DFT results

r2SCAN + spin-orbit coupling gives holes in CaAuBi in F-43m (remark: The undoped crystal's own electrons and holes change the coefficient by 10 μV/K or more up to 10²⁰ per cm³ at 300 K, up to 10²⁰ at 600 K and up to 10²⁰ at 900 K, and the second set's often at heavier doping and lower temperature too. Those values, of which some even have their sign reversed, hang on the overlap, and on giving electrons and holes the same relaxation time. r2SCAN can close a real gap. HSE06 gives these bands no gap) a thermopower S with 1e+18 carriers/cm³ at 900 K of -68 μV/K, a thermopower S with 1e+19 carriers/cm³ at 900 K of -68 μV/K, a thermopower S with 1e+20 carriers/cm³ at 900 K of -65 μV/K and a thermopower S with 1e+21 carriers/cm³ at 900 K of 33 μV/K.